First-principles data

Within DFT (PBEsol), CoTi (Pm-3m) is found to have a ⟨vF⟩ of 3.224 10⁵ m/s and a maximum local spin moment of 0.750 μB. Within r2SCAN meta-GGA, TiAg (P4/nmm) (remark: doubtful) is found to have a ⟨vF⟩ of 4.750 10⁵ m/s. Ti2SiGe (P-6m2) was studied in DFT (PBEsol), where its ⟨vF⟩ equals 3.056 10⁵ m/s. Ti2ZnSi (Pmmm) was studied in DFT-LDA (remark: doubtful), where its ⟨vF⟩ equals 3.014 10⁵ m/s. Within DFT (PBE), L11 NiCu is found to have a ⟨vF⟩ of 3.551 10⁵ m/s and a maximum local spin moment of 0.144 μB. hcp rhodium was studied in DFT (PBEsol) (remark: doubtful), where its ⟨vF⟩ equals 3.870 10⁵ m/s.